crystal & case & method & remark & energy of the initial state relative to the neutral passivated site alone and a hole at the valence edge of amorphous Si3N4 [eV] \\
\hline
Si dangling bond (backed by two N and one O) near the interface of SiO2 on Si3N4 & 0.7 Å into the amorphous Si3N4 from interface 2, total charge +1, reaction: Si-H → bare Si + H on a nearby anion & DFT-r2SCAN & one path at one site in one model; the reactants have a lower arrangement; not checked against measurements & 0.44 \\